| formula | symmetry | system | functional | remark | result |
|---|---|---|---|---|---|
| CaLa2Pd2 | #127 | - | HSE06 | - | near-Fermi-level density of states (DOS, window half-width ≈ 0.4 eV) 0.708 states/eV per atom |
| Ir3RhAl6 | P3m1 | - | PBEsol | - | near-Fermi-level density of states (DOS, window half-width ≈ 0.4 eV) 0.473 states/eV per atom |
| MoNiB2 | P21/m | - | LDA | - | near-Fermi-level density of states (DOS, window half-width ≈ 0.4 eV) 0.311 states/eV per atom |
| Pt7ZnSi2 | #139 | Pt-site Ag (Ag(Pt)) (11-fold site), 1 in 21 | PBEsol | doubtful: it relaxed to a cell whose proportions differ from the given one's by over 8% | near-Fermi-level density of states (DOS, window half-width ≈ 0.4 eV) 0.377 states/eV per atom |
| Hf2Ta4NbC7 | #107 | C-site B (B(C)) (site 7 of 7), 14.3% B | r²SCAN | - | near-Fermi-level density of states (DOS, window half-width ≈ 0.4 eV) 0.277 states/eV per atom |
| AgSn2Sb3 | #9 | neutral Sb monovacancy (V(Sb)) (site 3 of 3), 36-atom cell | LDA | - | near-Fermi-level density of states (DOS, window half-width ≈ 0.4 eV) 0.244 states/eV per atom |
| Cr2B | I4/mcm | Mo substituting for Cr, 1 in 16 | r²SCAN+rVV10 | - | near-Fermi-level density of states (DOS, window half-width ≈ 0.4 eV) 0.743 states/eV per atom |
| Ca3Cu2 | #127 | Cu-site Pt (Pt(Cu)), 1 in 12 | HSE12 | - | near-Fermi-level density of states (DOS, window half-width ≈ 0.4 eV) 0.512 states/eV per atom |
| Ti2RuZn | #123 | - | optB88-vdW | - | near-Fermi-level density of states (DOS, window half-width ≈ 0.4 eV) 0.618 states/eV per atom |
| Hf4PtGa3 | Pmm2 | neutral Ga-on-Pt antisite, 32-atom cell | r²SCAN+SOC | - | near-Fermi-level density of states (DOS, window half-width ≈ 0.4 eV) 0.553 states/eV per atom |
| HfZr2Ni4Ge2Si2 | #71 | - | LDA (VWN) | - | near-Fermi-level density of states (DOS, window half-width ≈ 0.4 eV) 0.410 states/eV per atom |
| Ta3Nb3In2 | #107 | - | optB88-vdW | - | near-Fermi-level density of states (DOS, window half-width ≈ 0.4 eV) 0.659 states/eV per atom; energy of mixing ΔE_mix (reference states: Ta3In and Nb3In, both in space group P4/mmm) -11.02 meV atom⁻¹ |
| Ti2PdZn | #216 | Ti-site Mn (Mn(Ti)) (next to 4 Pd and 4 Ti), 1 in 16 | r²SCAN | - | near-Fermi-level density of states (DOS, window half-width ≈ 0.4 eV) 0.704 states/eV per atom; spin polarization near the Fermi level 52.92 %; net spin magnetisation per cell 21.84 μB; highest spin moment of any atom 4.006 μB |
| Zr3V2Ge3 | #193 | neutral vanadium monovacancy (v(V)), 32-atom cell | r²SCAN | - | near-Fermi-level density of states (DOS, window half-width ≈ 0.4 eV) 0.583 states/eV per atom |
| TaZnAl2 | #123 | Ta-site Mo (Mo(Ta)), 1 in 8 | HSE06 | - | near-Fermi-level density of states (DOS, window half-width ≈ 0.4 eV) 0.354 states/eV per atom |
| MoRh4 | #12 | Mo-site W (W(Mo)), 1 in 6 | HISS | - | near-Fermi-level density of states (DOS, window half-width ≈ 0.4 eV) 0.775 states/eV per atom |